Simulation summary

Ti4Mo3Al9 in P4/mmm, neutral Ti vacancy (site 3 of 3), 32-atom cell, from the pure elements / DFT (PBEsol) / E_form 1.73 eV
NiAs-type AlAs in P6_3/mmc, Na substituting for Al, with 4.17% sodium / hybrid DFT (HSE06) / mean density of states in a window of roughly ±0.4 eV centred on E_F 0.234 states/eV per atom
cubic nickel arsenide (Ni2As) in Fm-3m, Ga substituting for As, with 25% gallium / hybrid DFT (HSE06) / mean density of states in a window of roughly ±0.4 eV centred on E_F 0.538 states/eV per atom
Ru2Al3 in I4/mmm, As substituting for Al (next to 9 Al and 5 Ru), 1 in 27 / DFT (r2SCAN) / lattice parameter a 3.080 Å / lattice parameter c 14.27 Å / average distance from the dopant site to its 14 nearest neighbors 2.779 Å / atomic volume change ΔΩ/Ω_0 0.151 %
monoclinic cesium palladium telluride (CsPdTe) in C2/m, (010) surface plane, 6.9 Å thin film / hybrid DFT (HSE06) (remark: doubtful: it includes the strain energy of another functional's geometry) / γ_surf 0.50 J m⁻²
1T-NbSe2, Sc substituting for Nb, with 11.1% scandium / rev-vdW-DF2 / mean density of states in a window of roughly ±0.4 eV centred on E_F 0.530 states/eV per atom
orthorhombic TiSi2C3 in Imm2, (100) surface plane, 9.4 Å thin film / DFT (PBEsol) / electron affinity χ 3.91 eV
tetragonal V-Fe-Ga compound VFe6Ga in P4/mmm, Zn substituting for Ga, substituted fraction x = 1/4 / PET-OMat-S (machine-learned potential) / energy of substitution 0.59 eV